First-principles data

r²SCAN run on double perovskite NbAlCa2O6, (010) facet, 10.8 Å slab finished: electron affinity = 2.94 eV
r²SCAN+SOC run on tetragonal RhWV2 [No. 123], (110) facet, 8.6 Å slab finished: work function = 4.71 eV
GGA-PBEsol run on trigonal Al5ScN6 [No. 157], (10-10) facet, 14.3 Å slab finished: electron affinity = 2.95 eV
r²SCAN+rVV10 run on tetragonal Hg2Mg3Se5 [No. 119] finished: formation energy = -0.95 eV/atom
GGA-PBEsol run on rhombohedral Ga3In2AsSb4 [No. 160], (11-20) facet, 4.4 Å slab finished: ionization potential = 4.90 eV
GGA-PBEsol run on trigonal Sn2Sr [No. 164], Pb incorporated on the Sn sublattice, site fraction 1/18 finished: density of states within about 0.4 eV of the Fermi level = 0.144 states/eV per atom
HISS run on Mn6IrCo [P-6m2], Pd substituting for Co, 1 in 6 (remark: doubtful: the cell isn't fully relaxed) finished: density of states within about 0.4 eV of the Fermi level = 0.471 states/eV per atom
WC run on tetragonal In2ZnMg3 [No. 123], (110) facet, 8.9 Å slab finished: work function = 3.62 eV